crystal, functional, remark, thermodynamic threshold (T = 0 K) [eV]
gas-phase ion-pair formation e⁻ + Mo(NtBu)2(OH)2 → Mo(NtBu)(OH)2⁻ + NtBu⁺ (rearranged) + e⁻, PBE0-D3(BJ)//ωB97X-D3(BJ), not checked against measurements, 9.61
gas-phase dissociative ionization e⁻ + HfF4(PMe3) → HfF3(PMe3) + F⁺ + 2 e⁻, r2SCAN-D4//ωB97X-D3(BJ), not checked against measurements, 24.44